* Sr2PbSnO6 (#14): HSE06 lowest optical phonon at the zone centre (negative if imaginary) 84.22 cm⁻¹
* Nb3CrC4 (#221): PET-OMat-S (machine-learned potential) lowest optical phonon at the zone centre (negative if imaginary) 110.7 cm⁻¹
* GeSi6C7 (#160): PBEsol lowest optical phonon at the zone centre (negative if imaginary) 104.4 cm⁻¹, mean electronic relative permittivity 7.285, mean lattice thermal conductivity at 300 K 215.8 W/(m K), lattice thermal conductivity across the c axis at 300 K 270.8 W/(m K), lattice thermal conductivity along the c axis at 300 K 105.8 W/(m K), mean lattice thermal conductivity at 300 K with a single isotope of each element 271.7 W/(m K)
* TaTiNbAu (#99): PET-OMat-S (machine-learned potential) lowest optical phonon at the zone centre (negative if imaginary) 92.79 cm⁻¹
* SrHfCoAs2 (I-4m2): r2SCAN lowest optical phonon at the zone centre (negative if imaginary) 81.78 cm⁻¹
* LaCu2BiO2Se2 (#99), +1.5% biaxial strain in the (100) plane: r2SCAN lowest optical phonon at the zone centre (negative if imaginary) 30.64 cm⁻¹
* ordered AlSnSe1.5S0.5 (#42), -1.5% uniaxial strain along [010]: PBEsol lowest optical phonon at the zone centre (negative if imaginary) 50.82 cm⁻¹
* Ba2CuO2F (#166), +2% biaxial strain in the (0001) plane, other dimensions held: PBEsol lowest optical phonon at the zone centre (negative if imaginary) 42.50 cm⁻¹, mean electronic relative permittivity 3.660, long-wavelength refractive index (mean over directions) 1.913, birefringence (extraordinary less ordinary index) -0.134